DFT results

Au2 Bi1 K4 P1 [Amm2, no. 38], +1% uniaxial strain along [100] | HSE06 | maximum first-shell K–neighbour separation r_max 4.181 Å | ⟨ε_⊥⟩ -0.272 %
Rb3KCu2Sb2 [Pm], -3.6% uniaxial strain along [100] | r2SCAN | maximum first-shell K–neighbour separation r_max 4.682 Å | ⟨ε_⊥⟩ 1.572 %